{"compound": "elementary step CH₃C(O)CHC(CH₂)O* → CH₃CCHC(CH₂)O* + O* on the Al/Cu-terminated η2-CuAl(001) surface, with cell axes ordered b < c < a", "method": "r2SCAN+rVV10//rev-vdW-DF2", "remark": "the same calculation in rev-vdW-DF2 missed its lab check", "forward barrier Ea,fwd, referenced to the adsorbed reactant [eV]": 1.33}
{"compound": "CH₃OH* dissociation to CH₃O* + H* on CO/Ir(211) with 9.1 CO species/nm²", "system": "cell cross-section 1.09 nm^2", "method": "RPBE//rev-vdW-DF2", "remark": "the reactant is unbound in this method, so this means little", "forward barrier Ea,fwd, referenced to the adsorbed reactant [eV]": 0.93}
{"compound": "the reaction RuO(chd)* → Ru(chd)* + O* on Ru(10-15) precovered with 11.8 O per nm²", "system": "1.35 nm² cell, chd: 1,3-cyclohexadiene", "method": "optB88-vdW//rev-vdW-DF2", "remark": "the same calculation in rev-vdW-DF2 missed its lab check on clean surfaces' barriers; the layer rearranges into a higher form than its reference, and a lower one may exist; an adsorbed state may be short-lived; the search may have missed a lower arrangement of the layer", "forward barrier Ea,fwd, referenced to the adsorbed reactant [eV]": 0.11}
{"compound": "reaction TiCl4* → TiCl3* + Cl* on Al-terminated γ-TiAl(110) precovered with 8.8 H per nm²", "system": "cell cross-section 1.37 nm^2", "method": "RPBE//rev-vdW-DF2", "forward barrier Ea,fwd, referenced to the adsorbed reactant [eV]": 0.41, "apparent activation energy relative to the gas-phase reactant [eV]": -1.01, "ΔΔE_TS (covered − clean, each vs. gas phase) [eV]": -0.21}